DFT results

r²SCAN ΔSCF on r²SCAN+rVV10 geometries gives a surface W atom (bonded to H and 10 W; level with the adsorbate-free surface's top heavy atom; one of 2 alike) beside reacted HBr (split into Br (on W) and H (on W)) on clean (110) surface of tungsten (coverage 0.88 per nm²) (remark: its lab check passed, but had no case like this; other products may be lower) a W 4f7/2 core-level binding energy relative to EF (calibrated against one experimental peak) of 31.20 eV, a binding energy offset of the tungsten 4f7/2 photoemission peak from the substrate's own peak of -0.19 eV, a W 4f7/2 initial-state shift vs. the substrate line of -0.06 eV and a final-state (screening) contribution to the W 4f7/2 binding energy shift from the substrate line of -0.13 eV.